Simulation summary

Formula & Space group & Case & observed & Functional & Result \\
\hline
monoclinic SiTeS & P2$_1$/c & - & - & r2SCAN+D4 & volume per atom 29 Å^3/atom \\
tetragonal lithium scandium oxide & I4$_1$/amd & wavelength: 589 & - & HSE06 with independent particles & α$_{HSE06}$(589 nm) 0 per μm; independent-particle optical dielectric constant from the HSE06 band structure 3.49; Abbe number from the HSE06 band structure 44.9 \\
YInS3 & Pnma & - & - & DFT-HSE06 & volume per atom 22 Å^3/atom \\
baddeleyite (zirconium oxide) & - & - & ZrO2 (phase not stated): electronic permittivity = 4.8 (from refractive index squared) & DFT-r2SCAN & optical permittivity ε$_{opt}$ 4.85; frequency of the lowest-lying optical mode 102 1/cm; frequency of the highest optical mode at the Γ point (LO–TO splitting included) 806 1/cm; highest principal index of refraction 2.24; maximum principal value of the zirconium Born effective charge tensor 5.76 e \\
tetragonal In$_3$SbSe$_2$(001) surface & I4/mmm & - & - & r2SCAN+rVV10 & surface formation energy 0.5 J/m^2 \\
zincblende zinc(II) selenide & - & - & refractive index = 2.62 (average index) & r2SCAN, of the electrons alone, at long wavelengths & birefringence 0.000; index of refraction (n) 2.530 \\
YInSe3 & Pnma & - & - & DFT-r2SCAN & optical permittivity ε$_{opt}$ 9.91 \\
BiSb3O9 & P21/m & - & - & DFT-HSE06 & volume per atom 13 Å^3/atom \\
monoclinic BaSr$_3$Zr$_4$O$_{12}$ & Pm & - & - & DFT-r2SCAN & largest eigenvalue of κ$_{lat}$ (r2SCAN, phonon BTE, T = 300 K) 2.81 W m-1 K-1 \\
monoclinic Sc$_5$Rh & C2/m & - & - & DFT-PBEsol & net magnetic moment μ 0.0 μB/atom \\
tetragonal ZrRh$_2$Cu & P4/mmm & - & - & DFT-r2SCAN & bulk modulus K 200 GPa \\
TaFeSi & Pnma & - & - & DFT-r2SCAN & shear modulus G 114 GPa; Young's modulus 286 GPa \\